DFT results

r2SCAN on r2SCAN+rVV10 geometries run on OH-terminated m-HfO2(-111) (terminal OH: 2.3 nm⁻², bridging OH: 2.3 nm⁻²), surface O atom (bonded to Hf, and to Hf of the adsorbate; accepting an H bond from O; 0.1 Å above the adsorbate-free surface's top heavy atom) beside the adsorbed product of the step O-H* + Hf(MeCp)2Me(OMe) → O-Hf(MeCp)2Me* + MeOH, coverage 0.76 × 10¹⁴ cm⁻² (remark: the product may have lower forms) finished: ground-state q_Bader(O) = -1.26 e, Bader charge of O with the core hole (hole charge included) = -0.76 e
DFT-r2SCAN run on α-quartz O2Si (space group No. 154), B-Li pair (B_Si–Li_i), in the q = 0 charge state finished: O Bader charge averaged over 2 atoms located 1.2 Å from the center of the defect = -1.61 e, O Bader charge averaged over 2 atoms located 2.3 Å from the center of the defect = -1.61 e, Si Bader charge averaged over 2 atoms located 2.8 Å from the center of the defect = 3.23 e, O Bader charge averaged over 2 atoms located 3.1 Å from the center of the defect = -1.63 e, net atomic charge from Bader analysis for one O atom 3.2 Å from the center of the defect = -1.62 e, Si Bader charge averaged over 4 atoms located 3.6 Å from the center of the defect = 3.23 e
DFT-r2SCAN run on sapphire (Al2O3), Al interstitial (Al_i), charge +3, atom: O with 5 Al at 1.85 to 2.15 Å, 1.9 Å from the defect finished: O Bader charge q (ground state) = -1.69 e, O Bader charge variation ΔQ with respect to the perfect lattice = -0.02 e